When an O atom (bonded to 2 Ga and 2 Zn; 3.48 Å from the defect) at interstitial H (charge +1; as a hydroxyl; nearest metals Ga at 2.4 Å, Zn at 2.6 Å, In at 2.6 Å, Ga at 2.7 Å and Zn at 2.9 Å) in amorphous In-Ga-Zn oxide (In:Ga:Zn = 1:3:2) is calculated with r2SCAN (remark: not checked against measurements; a learned potential made the glass; without the cell's charged background, about 0.2 eV higher per unit of positive charge; with the core hole its sign may differ), the O 1s binding energy shift without final-state effects, relative to the O average in the defect-free film is 0.60 eV and the initial-state O 1s core-level shift (CLS) from the same atom's binding energy in the pristine structure is 0.01 eV.
When an O atom (bonded to 1 In and 2 Ga; 3.04 Å from the defect) at interstitial H (charge -1; as a hydroxyl; nearest metals Ga at 2.4 Å, Ga at 2.6 Å, Zn at 2.9 Å, In at 2.9 Å and Zn at 3.0 Å) in amorphous InGaZnO4 is calculated with r2SCAN (remark: not checked against measurements; a learned potential made the glass; it may ionize in a larger cell; metals trap two of the electrons, and in HSE06 such forms are almost never as stable as charge +1; includes a lasting rearrangement of the glass; without the cell's charged background, about 0.2 eV higher per unit of positive charge; with the core hole its sign may differ), the O 1s binding energy shift without final-state effects, relative to the O average in the defect-free film is 0.22 eV and the initial-state O 1s core-level shift (CLS) from the same atom's binding energy in the pristine structure is 0.30 eV.